Calculated properties

BeCuAgSiTe4 in I-4; HSE06+D3; calculated least direct gap: 1.74 eV; calculated band gap with spin-orbit coupling: 1.27 eV; density: 5.93 g/cm³; energy above competing phases: 9 meV/atom
Ti5Ge4 in P6_3/mcm; r2SCAN meta-GGA; energy of formation: -0.72 eV/atom
HfMgGdRb3O6 in C2; r2SCAN meta-GGA (remark: the magnetic order is undecided); largest atomic moment: 6.85 μB; magnetisation: 0.43 T; lead of parallel spins over the best other order: 0.0 meV per magnetic atom
rock-salt RaO; r2SCAN meta-GGA; shear modulus: 32 GPa; Young's modulus: 83 GPa
orthorhombic CoMnGe; r2SCAN meta-GGA; shear modulus: 64 GPa; Young's modulus: 169 GPa
AuGe7V16O48 in P1; r²SCAN+U; bulk modulus: 180 GPa
Ruddlesden–Popper Ti2Sr3O7 in I4/mmm; r2SCAN meta-GGA; bulk modulus: 154 GPa
Ti4Hf2GaBiO16 in P2/c, (0 1 0) surface; r²SCAN+rVV10; semilocal ionisation energy: 8.34 eV; semilocal electron affinity: 6.23 eV
Cu2CdSiS4 in Pmn21; r²SCAN+rVV10; energy of formation: -0.64 eV/atom
ReRbO4 in Pbcn, (1 0 1) surface; r²SCAN+rVV10; surface energy: 0.24 J/m2
TcSc2Si2 in P4/mbm; r2SCAN meta-GGA; energy of formation: -0.82 eV/atom
Cu2AsPS4 in Pmn2_1; r2SCAN meta-GGA; volume: 22.3 Å³/atom
Ga16In8PN23 in Pm; HSE06 hybrid DFT; calculated band gap with spin-orbit coupling: 1.91 eV; density: 6.41 g/cm³; energy above competing phases: 93 meV/atom
AlHf in P4/mmm; r2SCAN meta-GGA; shear modulus: 70 GPa; Young's modulus: 175 GPa
ilmenite-type SnMgO3; HSE06+D3; net moment: 0.00 μB/atom
Mo3Hg2I5Br3 in P-1; r²SCAN+rVV10; bulk modulus: 16 GPa
Al4Cu3PS6 in R3; HSE06 hybrid DFT; calculated least direct gap: 3.21 eV
Zr2SiAsS2 in P-4m2; r2SCAN meta-GGA; density: 5.49 g/cm³; energy above competing phases: 68 meV/atom; cohesive energy: 5.46 eV/atom; states at Fermi level: 0.31 per eV per atom
Ag3Br4 in R-3m, (0001) surface; r²SCAN+rVV10; work function: 6.94 eV
CoFe5HfSc2 in P-3m1; r2SCAN meta-GGA; bulk modulus: 133 GPa
LaNiNH2 in P4/mmm; r2SCAN meta-GGA; energy of formation: -0.70 eV/atom
BaSr3O4 in Pm-3m, (310) surface; r²SCAN+rVV10; surface energy: 0.85 J/m2
Zn2Ti3Ta2O13 in P-1, (001) surface; r2SCAN meta-GGA; surface energy: 1.07 J/m2
Y2CdGa3Ge in P-3m1; GGA-PBEsol; shear modulus: 40 GPa; Young's modulus: 101 GPa
MgGeN2 in I-42d; r2SCAN meta-GGA; density: 4.43 g/cm³; energy above competing phases: 27 meV/atom; cohesive energy: 4.50 eV/atom; vs experiment: MgGeN2 (Pna21): density = 4.41 g/cm³ (X-ray density, X-ray powder diffraction)
HgNb2Ti4B10O2 in P-6m2; r2SCAN meta-GGA; volume: 10.1 Å³/atom
InZn5Cd4MgLiS12 in P2/m; HSE06 hybrid DFT; calculated band gap: 2.72 eV
Mg3Ag8Be in Amm2; GGA-PBEsol; energy of formation: -0.10 eV/atom
Hf2Dy2O7 in Fd-3m; HSE06 hybrid DFT (remark: 4f levels left out); calculated least direct gap: 4.68 eV
C2H6ON2 in P2_1/c; G₀W₀@r²SCAN, before the exciton; calculated band gap by G0W0, before the exciton: 8.27 eV
SnInMgAs3 in Imm2; r²SCAN+rVV10; volume: 27.7 Å³/atom
Sn2Zn7MgPb2O8 in P1; r²SCAN+rVV10; energy of formation: -1.35 eV/atom